Computed values

With HSE06 hybrid DFT, we obtain for Mg on Hf's site next to Ti on Hf's site in monoclinic HfO2 in P21/c (net spin 0 μB at charge -2 and 1 μB at charge -3) (remark: the pair isn't bound at some charges; such barriers missed their lab check, and real ones can be far lower) a classical electron capture barrier at charge -2 from the configuration coordinate diagram of 0.02 eV and a Marcus barrier for conduction-band electron capture by the -2 charge state of 0.02 eV.
With HSE06 hybrid DFT, we obtain for a substitutional carbon impurity at the oxygen site (C_{O}) in m-ZrO₂ (O site in a shell of 3 Zr, mean radius 2.09 Å, charge states +5 and +4 with net moments of 1 μB and 0 μB respectively, the +4 state being metastable) (remark: it has rearranged away from the named sites; one charge is never the lowest (negative U); the host also self-traps holes; such barriers missed their lab check, and real ones can be far lower) a ΔE_b for hole capture, q = +4 (classical, from potential energy curves along the configuration coordinate) of 0.16 eV and an E_b (Marcus), hole capture, q = +4 of 0.13 eV.